SrSn$_2$Te$_3$ [C2/m]
functional: DFT-LDA
E$_f$: -0.7 eV/atom

YCo$_4$Sn$_2$Ge$_4$ [I-42m]
functional: OFR2
remark: doubtful: it includes the strain energy of another functional's geometry
E$_f$: -0.3 eV/atom

Ba$_4$SbI$_5$ [C2/m]
functional: optPBE-vdW
remark: doubtful: it includes the strain energy of another functional's geometry
E$_f$: -1.9 eV/atom

Li2SnPb3Cl10 [P1]
functional: MACE-MPA-0 (machine-learned potential)
remark: doubtful: it relaxed to a cell whose proportions differ from the given one's by over 8%
E$_f$: -1.4 eV/atom

BiB$_2$O$_4$F [P3$_2$]
functional: SevenNet-l3i5+D3(BJ) (machine-learned potential)
E$_f$: -2.3 eV/atom

SrNiAl2 [R-3m]
functional: GGA-PBEsol
E$_f$: -0.3 eV/atom

NiTi [P31m]
functional: SCAN
remark: doubtful: it includes the strain energy of another functional's geometry
E$_f$: -0.4 eV/atom
experimental value: NiTi (phase not stated): formation enthalpy = -67.8 kJ/mol (298 K)

Ta3NbPd8 [Immm]
functional: PET-OMAD-S (machine-learned potential)
E$_f$: -0.5 eV/atom

Cu$_8$In [I4/mmm]
functional: TM
remark: doubtful: it includes the strain energy of another functional's geometry
E$_f$: 0.0 eV/atom

FrAgSnCl$_5$F [P1]
functional: r²SCAN+SOC
E$_f$: -1.5 eV/atom

Cu$_2$ZnSiSe$_2$Te$_2$ [C2]
functional: TM
remark: doubtful: it includes the strain energy of another functional's geometry
E$_f$: -0.2 eV/atom

BaSiSe$_3$ [C2/m]
functional: HSE06 hybrid DFT
E$_f$: -1.3 eV/atom

Cd$_2$SnO$_4$ [Pbam]
functional: HSE06 hybrid DFT
E$_f$: -1.4 eV/atom

Nb$_3$WMo$_2$ [Cmmm]
functional: HSE06 hybrid DFT
remark: doubtful: it includes the strain energy of another functional's geometry
E$_f$: -0.1 eV/atom

Pt5Se2S2 [Pc]
functional: PET-MAD-S 1.6 (machine-learned potential)
E$_f$: -0.4 eV/atom

Hf3Sb [I-4]
functional: r2SCAN meta-GGA
E$_f$: -0.4 eV/atom

Rh$_2$Ag$_3$AuZn$_6$ [I4mm]
functional: AM05
remark: doubtful: it includes the strain energy of another functional's geometry
E$_f$: -0.3 eV/atom

Sc2AgAuSn2S8 [Imm2]
functional: GGA-PBEsol
E$_f$: -0.9 eV/atom

TiTaIn$_2$ [P4/mmm]
functional: HSE06 hybrid DFT
remark: doubtful: it includes the strain energy of another functional's geometry
E$_f$: -0.1 eV/atom

CsTlCu$_2$Cl$_4$ [I222]
functional: GGA-PBEsol
E$_f$: -1.0 eV/atom

YURh$_4$B$_4$C$_2$ [Cmmm]
functional: PET-OMat-S (machine-learned potential)
E$_f$: -0.5 eV/atom

PrFe$_2$Si$_2$ [I4/mmm]
functional: MS0
remark: doubtful: it includes the strain energy of another functional's geometry
E$_f$: -0.5 eV/atom

MnFeAl$_2$ [I-4m2]
functional: GGA-PBEsol
E$_f$: -0.2 eV/atom

Rb$_2$TcCl$_2$I$_4$ [C2/m]
functional: GGA-PBEsol
E$_f$: -1.0 eV/atom

tetragonal InTe
functional: r2SCAN meta-GGA
E$_f$: -0.4 eV/atom
experimental value: formation enthalpy = -17.2 kcal/mol, or -0.373 eV/atom (298 K)

Mo$_2$SSe$_3$ [Pmn2$_1$]
functional: rev-vdW-DF2
remark: doubtful: it includes the strain energy of another functional's geometry
E$_f$: -0.8 eV/atom

MnRh6Cd3In2 [Cmmm]
functional: GGA-PBEsol
E$_f$: -0.2 eV/atom

TaTi$_2$Sn$_2$Se$_{10}$ [C2/m], free-standing 2D crystal, thickness 1 layer
functional: DFT-LDA
remark: doubtful: it includes the strain energy of another functional's geometry
E$_f$: -0.7 eV/atom

In5Ga3Te4Se4 [Cm]
functional: r²SCAN+D3(BJ)
E$_f$: -0.5 eV/atom

MgAu$_5$Al$_2$ [Cmmm]
functional: DFT-LDA
remark: doubtful: it includes the strain energy of another functional's geometry
E$_f$: -0.4 eV/atom

Sb2Te5 [C2/m], sheet, 1 layer
functional: MS-PBEl
remark: doubtful: it includes the strain energy of another functional's geometry
E$_f$: 0.0 eV/atom

V$_2$ZrCrN$_4$ [Pmmm]
functional: PET-OMat-S (machine-learned potential)
E$_f$: -1.0 eV/atom